Simulation summary

SnSiGe2 (space group P3m1), ordered, space group P3m1, 75% unlike pairs by r2SCAN meta-GGA (remark: doubtful: it includes the strain energy of another functional's geometry) => ΔE vs. P31m order 15.43 meV per atom
Ta4CN (space group P312) by DFT (PBE) (remark: doubtful: it includes the strain energy of another functional's geometry) => ΔE vs. P31m order -15.44 meV per atom